Calculated properties

Q: What does N12 give for Ag1 Ga1 Sc1 in P6_3/mmc?
A: The calculated bandgap energy is 0.00 eV.

Task: estimate the LDA result for Ni1 Pt1 Ti1 Zn1 in I-4m2 (remark: doubtful: the average over energy may be far from the value at the Fermi level itself, and can even change the other way).
Answer: DOS within ~0.2 eV of E_F 0.685 states/eV per atom